Computed values

crystal, case, method, remark, result
ZnF on the (0001) surface of ruthenium, -, r²SCAN+rVV10//rev-vdW-DF2, the same calculation in rev-vdW-DF2 missed its lab check, "energy of formation from Zn(s), HF(g) and H2(g) -1.05 eV"
CH3NH adsorbed on Mo(321), -, RPBE//rev-vdW-DF2, the same calculation in rev-vdW-DF2 missed its lab check, "formation energy referenced to gas-phase CH4, NH3 and H2 -0.11 eV"
self-trapped-hole peroxide state (q = +2) in amorphous InGaZnO4, "on atoms within a few Å of an O site at the top of the valence band, originally bonded to Zn at 1.97 Å, Ga at 1.99 Å, In at 2.13 Å, Zn at 2.16 Å, Fermi level at the conduction band minimum, against the perfect film", HISS, "a learned potential made the glass; not checked against measurements, and a related check on crystals missed; one site in one model", formation energy in charge state +2 4.08 eV